DFT results

crystal; symmetry; method; density [g/cc]; average nearest-neighbor distance ⟨d_NN⟩ [angstrom]; a [angstrom]; lattice parameter c [angstrom]; average of the 12 shortest interatomic distances from the Nb site [angstrom]
ScNb3Zr2; P-62m; DFT (r2SCAN); 6.776; 3.046; 5.309; 5.080; 3.081